First-principles data

- product-side complex on the gas-phase ligand-exchange pathway from ZrF4 + AlI3 to ZrF3I + AlFI2, in the singlet electronic state: ωB97M-V//ωB97X-D3(BJ) (remark: not checked against measurements) H_rel (298 K, separated reactants as zero) -133.5 kJ mol⁻¹
- gas-phase reaction Ru(EtCp)(dmpd) + Si(OH)(NH2)3 → Ru(OSi(NH2)3)(EtCp) + Hdmpd, second reactant: a molecular model of a silanol on nitride; surface modeled: silicon nitride; Hdmpd: 2,4-dimethyl-1,3-pentadiene, dmpd: 2,4-dimethylpentadienyl: ωB97M-V//ωB97X-D3(BJ) (remark: not checked against measurements; the saddle lies below the separated products; part of the path wasn't followed, so the barrier may be higher) ΔH‡(298 K) relative to separated reactants on the singlet surface 78.8 kJ mol⁻¹